First-principles data

HgPbS$_2$ (No. 166), in the unit cell of CdHgS$_2$ by r²SCAN+rVV10+SOC -> density of states within about 0.2 eV of the Fermi level 0.153 states/eV per atom, mean Fermi velocity 5.211 10⁵ m/s
AlCo (No. 166) by GGA-PBE -> density of states within about 0.2 eV of the Fermi level 0.870 states/eV per atom, mean Fermi velocity 3.527 10⁵ m/s, spin polarisation near the Fermi level -30.42 %, largest spin moment on one atom 0.688 μB